Crystal	System	Theory	Remark	Result
C2H6 adsorbed on GaN(0001), with NH2 on three in four of the top Ga atoms and NH3 on the rest	coverage 0.95 per nm², intact	ωB97M-V//r2SCAN+rVV10	not checked against measurements; the slab has an unscreened polarization field	adsorption energy (negative if bound) -0.22 eV
Cu(acac)2 adsorbed on Al/Cu-terminated η2-CuAl(001) (axes b < c < a)	acac: acetylacetonate	rev-vdW-DF2	this method missed its lab check	adsorption energy (negative if bound) -4.41 eV; formation energy (against Cu(s), CH4(g), H2O(g) and H2(g)) 7.46 eV
atomic Cl adsorbed on Ru/Si-terminated CsCl-type RuSi(110) precovered with 2.1 tmm per nm²	0.97 nm² cell, tmm: trimethylenemethane	RPBE//rev-vdW-DF2	the same calculation in rev-vdW-DF2 missed its lab check on clean surfaces	adsorption energy (negative if bound) -2.77 eV; change in adsorption energy from the clean surface (positive if weaker) -0.25 eV
AlCl2F on Al-terminated Ni2Al3(10-11)	-	RPBE//rev-vdW-DF2	the same calculation in rev-vdW-DF2 missed its lab check	adsorption energy (negative if bound) -1.92 eV; formation energy (against Al(s), HCl(g), HF(g) and H2(g)) -5.03 eV
CH3 adsorbed on the PF3-precovered (3.3 nm⁻²), Al/Co-terminated CoAl(110) surface	0.91 nm² of surface per periodic cell	r2SCAN+rVV10//rev-vdW-DF2	the same calculation in rev-vdW-DF2 missed its lab check on clean surfaces; the slab's lower magnetic state isn't used	adsorption energy (negative if bound) -2.37 eV; change in adsorption energy from the clean surface (positive if weaker) -0.05 eV
NF3 adsorbed on fluorinated anatase TiO2(101), with 5.2 terminal F and 5.2 bridging F per nm²	coverage 0.86 per nm², intact	HSE06-D3//r2SCAN+rVV10	not checked against measurements	adsorption energy (negative if bound) -0.16 eV
BH2F_ads on rhodium (100)	-	RPBE//rev-vdW-DF2	the same calculation in rev-vdW-DF2 missed its lab check; some starts fell apart, so it may be short-lived	adsorption energy (negative if bound) 0.04 eV; formation energy (against BH3(g), HF(g) and H2(g)) -1.27 eV
MoCl5 on an unpassivated rutile SnO2(110) surface	undissociated, 0.78 molecules/nm²	r2SCAN+rVV10	not checked against measurements; the gap nearly closes, so it's sensitive to the cell and method; depends on the slab's thickness; at best metastable, as a reacted form is lower in r2SCAN+rVV10	adsorption energy (negative if bound) -2.20 eV
SiH2I2 adsorbed on Sc/Si-terminated ScSi(010) (axes c < a < b)	-	r2SCAN+rVV10//rev-vdW-DF2	the same calculation in rev-vdW-DF2 missed its lab check; an adsorbate has partly split; some starts fell apart, so it may be short-lived	adsorption energy (negative if bound) -3.31 eV; formation energy (against HI(g), SiH4(g) and H2(g)) -4.71 eV
SiMe3Cl adsorbed on 4H-SiC(000-1), with one H on each top C atom	undissociated, 1.02 molecules/nm²	ωB97M-V//r2SCAN+rVV10	not checked against measurements	adsorption energy (negative if bound) -0.44 eV
GaMe3 adsorbed on hydroxylated monoclinic ZrO2(001), with 7.5 bridging OH per nm²	undissociated, 0.93 molecules/nm²	ωB97M-V//r2SCAN+rVV10	not checked against measurements	adsorption energy (negative if bound) -1.16 eV
CO2 adsorbed on the Ir(111) surface precovered with 7.8 × 10^14 CO/cm²	1.03 nm² of surface per periodic cell	r2SCAN+rVV10//rev-vdW-DF2	the same calculation in rev-vdW-DF2 missed its lab check on clean surfaces	adsorption energy (negative if bound) -0.24 eV; change in adsorption energy from the clean surface (positive if weaker) 0.02 eV